{"compound": "AlGa2B3N3P3", "space_group": "P31m", "method": "r2SCAN", "remark": "doubtful: it includes the strain energy of another functional's geometry", "excess enthalpy over a mechanical mixture of P3m1 AlBNP and P3m1 GaBNP [meV/atom]": -1.075}